formula & space group & case & theory & remark & result \\
\hline
gas-phase reaction Si(NMe2)3(OMe) → SiH(NMe2)3 + HCHO & - & - & transition-state theory on CCSD(T)//PBE0-D3(BJ) & not checked against measurements & common logarithm of the unimolecular rate coefficient in the high-pressure limit (s⁻¹), 200 °C -22.9; common logarithm of the unimolecular rate coefficient in the high-pressure limit (s⁻¹), 300 °C -16.6; common logarithm of the unimolecular rate coefficient in the high-pressure limit (s⁻¹), 400 °C -12.3 \\
gas-phase dissociative ionization e⁻ + Sn(vinyl)4 → Sn(vinyl)3 + C2H3⁺ + 2 e⁻ & - & - & ωB97M-V//ωB97X-D3(BJ) & not checked against measurements & thermodynamic energy threshold E$_{thr}$ at 0 K 11.72 eV \\
elemental silicon (Si) & - & vanadium on a lattice site, M$_{tot}$ = 1 μ_B at q = 0, M$_{tot}$ = 2 μ_B at q = -1 & DD-r2SCAN & the spin is unsure; such values missed their lab check & lattice relaxation energy in charge state 0, starting from the relaxed structure of charge state -1 0.03 eV; HR factor, q = 0, starting at the q = -1 geometry 1.3; effective phonon energy ħΩ in charge state 0, along the 0/-1 configuration coordinate 26 meV; lattice relaxation energy in charge state -1, starting from the relaxed structure of charge state 0 0.04 eV; HR factor, q = -1, starting at the q = 0 geometry 1.3; effective phonon energy ħΩ in charge state -1, along the 0/-1 configuration coordinate 27 meV \\
dissociative electron capture by gaseous TaOF to give TaF + O⁻ & - & - & PBE0-D3(BJ)//ωB97X-D3(BJ) & not checked against measurements & thermodynamic energy threshold E$_{thr}$ at 0 K 6.46 eV \\
S substituting for Rh at the Σ5 (310)[001] symmetric tilt grain boundary in CsCl-type RhAl & - & one solute atom per 0.84 nm² & DFT (PBEsol) & not checked against measurements & free-surface minus interface segregation energy per solute atom (Rice-Wang, negative = embrittling), with the most stable site on either fracture surface -2.69 eV \\
amorphous SiO$_{2}$ bearing 4.1 silicon-bound CH$_{3}$ groups per square nanometer & - & C atom (bonded to 3 H and C; one of 3 alike) of intact adsorbed AlEt3, coverage 0.69 × 10¹⁴ cm⁻² & r2SCAN+rVV10 & one small patch, and a learned potential made the glass; at best metastable, as a reacted form is lower & smallest bonded C–H distance 1.09 angstrom; longest C–H bond length 1.10 angstrom; bonded C–C distance 1.53 angstrom; z coordinate relative to the highest non-hydrogen atom of the slab without adsorbate 0.5 angstrom \\
Cl atom loss from gaseous CClBrI to form CBrI & - & - & CCSD(T)//ωB97X-D3(BJ) & not checked against measurements & 0 K bond dissociation energy 2.93 eV \\
reaction Mo((CH3)3CN)2(NH2)* → Mo((CH3)3CN)2(NH)* + H* on Mo/N-terminated β-Mo2N(001) & - & - & RPBE//rev-vdW-DF2 & the program warned about an electronic state & E$_{a}$ from the adsorbed reactant 1.03 eV \\
a-InGaZnO$_{4}$ (6.9 OH/nm²) & - & Si atom (in Cl5Si2; bonded to 3 Cl and Si) of the adsorbed product of the step O-H* + Si2Cl6 → O-Si(SiCl3)Cl2* + HCl (SiCl3 = trichlorosilyl), coverage 0.86 × 10¹⁴ cm⁻² & PBEsol ΔSCF on r2SCAN+rVV10 geometries & not checked against measurements; one small patch, and a learned potential made the glass; the surface is metastable, as it has a lower form; the product may have lower forms & Si 2p3/2 core-level shift (CLS) from the line of Si with bonds to 3 Cl and to Si in gas-phase Si$_{2}$Cl$_{6}$ -1.35 eV \\
reaction Cu(vtms)* → Cu* + vtms* on Al-terminated θ-CuAl2(001) & - & vtms: vinyltrimethylsilane, SiC5H12 & r2SCAN+rVV10//rev-vdW-DF2 & the same calculation in rev-vdW-DF2 missed its lab check; the saddle has no imaginary mode on a rigid slab; the surface itself rearranges & E$_{a}$ from the adsorbed reactant 0.39 eV \\
amorphous Ga2O3 & - & Ga atom (bonded to 5 O at 1.80 to 2.22 Å), defect-free, quenched sample 3 & DFT (r2SCAN) & such values missed their lab check; a learned potential made the glass & quadrupole interaction constant C_Q of the ⁷¹Ga nucleus 23.8 MHz; EFG tensor asymmetry 0.36 \\
short-circuited Cu/PbTiO$_{3}$/Cu heterostructure (tetragonal P4mm film, all layers (001)-oriented) & - & 17 cation planes thick, ending in PbO, fcc Cu strained to fit the film, abrupt single-domain model, planes counted from the interface that the polarization points away from & r2SCAN+rVV10 & not checked against measurements; the electrode is strained by up to 8.7% & out-of-plane polar off-centering of cations relative to anions in cation plane 13 0.37 angstrom; out-of-plane polar off-centering of cations relative to anions in cation plane 14 0.28 angstrom; out-of-plane polar off-centering of cations relative to anions in cation plane 15 0.37 angstrom; out-of-plane polar off-centering of cations relative to anions in cation plane 16 0.29 angstrom; out-of-plane polar off-centering of cations relative to anions in cation plane 17 0.34 angstrom \\
ZrCl$_{4}$ adsorbed on the clean α-MoO$_{3}$(010) surface & - & associative (non-dissociative) adsorption at 0.77 nm⁻² & HSE06-D3//r2SCAN+rVV10 & not checked against measurements & adsorption energy E$_{ads}$ (negative = exothermic) -0.69 eV \\
aqueous oxidation of the Si-H bond of Si(NH2)3-H (a cluster model of hydrogen-rich nitride or polysilazane) by H2O2 & - & stepwise oxidative pathway, 1 M etchant, 3 added explicit waters & LC-ωPBE-D3(BJ)/SMD//B3LYP-D4 & this method missed its lab check; in ωB97M-V/SMD it lies below a neighboring minimum, so is no barrier from that side & ΔG$_{TS4}$ relative to the sum of the isolated reactants (transfer of 2 H, T = 25 °C) 38.1 kJ mol⁻¹ \\
otherwise H-terminated Ge(001)-2×1 & - & band of the Ge-Si stretch of SiH3 bonded to Ge (2 modes per cell) at the reacting site after the step Si2H6(g) → SiH3* + SiH3* (at the two atoms of one dimer (bare Ge and bare Ge)), A$_{cell}$ = 2.6 nm² & DFT (PBEsol) & not checked against measurements; the product may have lower forms; rough, from few k-points & total in-plane IR intensity per cell (both components added) 1.9 km/mol \\
the gas-phase dissociative electron attachment e⁻ + CrCp2 → CrCp⁻ + Cp & - & - & r2SCAN-D4//ωB97X-D3(BJ) & not checked against measurements & thermodynamic energy threshold E$_{thr}$ at 0 K 2.92 eV \\
aqueous cleavage of the Si-H bond of Si(OSiH3)3-H (a cluster model of silicon's native oxide) by HF with H3O⁺ & - & explicit solvation by 3 extra waters, 1 molar etchant in preassociated form, associative channel & ωB97M-V/C-PCM//B3LYP-D4 & this method missed its lab check; the change with temperature is unreliable & log10 of the per-bond transition state theory rate in s⁻¹ at 80 °C with 1 M preformed etchant complex -4.7 \\
decomposition of surface-bound SiHI to surface-bound SiH and iodine adatom on Cu(111) & - & - & harmonic transition-state theory on optB88-vdW//rev-vdW-DF2 & the same calculation in rev-vdW-DF2 missed its lab check on barriers & log10 of the rate constant of the forward reaction in s⁻¹ at 200 °C 11.5; log10 of the rate constant of the forward reaction in s⁻¹ at 300 °C 11.6; log10 of the rate constant of the forward reaction in s⁻¹ at 400 °C 11.7; log10 k$_{b}$ (s⁻¹ per site, unit coverages) at 300 °C 8.3 \\
magnesium aluminium oxide spinel & Fd$\bar{3}$m & Na atom occupying an Al lattice site (Na$_\text{Al}$) & r2SCAN with HSE06 band edges + a polaron self-interaction correction & such peaks were too low in GaN & vertical emission energy for radiative electron capture by the -1 state 3.30 eV \\
the reaction CH3C(O)CHC(CH2)O* + O* → CH2C(O)CHC(CH2)O* + OH* on Mo(321) & - & - & harmonic transition-state theory on r2SCAN+rVV10//rev-vdW-DF2 & the same calculation in rev-vdW-DF2 missed its lab check on barriers & base-10 logarithm of the per-site forward rate constant in s⁻¹ at 200 °C and unit coverages -1.9; base-10 logarithm of the per-site forward rate constant in s⁻¹ at 300 °C and unit coverages 0.7; base-10 logarithm of the per-site forward rate constant in s⁻¹ at 400 °C and unit coverages 2.5; log10 k$_{b}$ (s⁻¹ per site, unit coverages) at 300 °C 4.0 \\
aluminium (Al) & Fm$\bar{3}$m & complex of substitutional Cu_Al with off-centre F_Al, cell with 108 lattice sites, actual separation 4.26 Å, nominal site separation 2.82 Å, no bridging host atom, F 3-fold coordinated to Al & DFT (r2SCAN) & this method missed its lab check on indium's pairs in Cu and Ag; may include binding to the vacancy beside F; may not be converged with the k-mesh & binding energy E$_{b}$ (positive values indicate an attractive interaction) 0.005 eV \\
hydroxylated hexagonal La2O3(0001), with 10.0 OH per nm² & - & inhibitor layer of butanethiol (bound by BuSH + OH* → C4H9S* + H2O), 1.20 nm² cell & optB88-vdW//r2SCAN+rVV10 & r2SCAN+rVV10 missed its lab check on layers' densities and losses; the slab has a lower form & differential adsorption reaction energy per molecule, 0 → 0.8 molecules/nm² (negative = exothermic) -0.43 eV; differential adsorption reaction energy per molecule, 0.8 → 1.7 molecules/nm² (negative = exothermic) -0.30 eV; differential adsorption reaction energy per molecule, 1.7 → 2.5 molecules/nm² (negative = exothermic) -0.24 eV; differential adsorption reaction energy per molecule, 2.5 → 3.3 molecules/nm² (negative = exothermic) -0.23 eV; differential adsorption reaction energy per molecule, 3.3 → 4.2 molecules/nm² (negative = exothermic) -0.03 eV; differential adsorption reaction energy per molecule, 4.2 → 5 molecules/nm² (negative = exothermic) -0.02 eV \\
gaseous SnCp & - & name: (cyclopentadienyl)tin & ωB97X-D3(BJ) & - & E$_{ZPE}$ 2.252 eV \\
amorphous oxide with a metal composition of In:Ga:Zn = 2:2:1 & - & H atom (of a hydroxyl; nearest O at 0.995 and 1.74 Å; its O has Ga at 1.92 Å (which has 5 O), Zn at 2.00 Å (4 O)) at interstitial H (charge +1; as a hydroxyl; nearest metals Ga at 2.3 Å, Zn at 2.5 Å, Zn at 2.9 Å, In at 3.0 Å and In at 3.1 Å) & LAK on r2SCAN geometries & such values missed their lab check, which had only other elements; a learned potential made the glass & NQCC C_Q for ²H 0.208 MHz; EFG tensor asymmetry 0.08 \\